{"compound": "GeSc", "space_group": "Cmcm, orthorhombic", "system": "(010) face", "method": "RPBE", "Ead of O using RPBE [eV]": -1.27}
{"compound": "Pd2Te", "space_group": "Pnma, orthorhombic", "system": "(110) face, slab: large", "method": "RPBE", "Ead of O using RPBE [eV]": 2.02}
{"compound": "D022 Ni3Ta", "system": "(112) face", "method": "RPBE", "Ead of O using RPBE [eV]": -0.906, "RPBE-calculated adsorption energy E_ads for OOH [eV]": 2.46, "RPBE adsorption energy of O relative to that of OOH [eV]": -3.37}
{"compound": "ZrNiIr", "space_group": "P63/mmc", "system": "(11-20) surface", "method": "RPBE", "Ead of O using RPBE [eV]": -1.84, "Ead of C using RPBE [eV]": 1.55, "RPBE adsorption energy difference E_ads(C) − E_ads(O) [eV]": 3.383}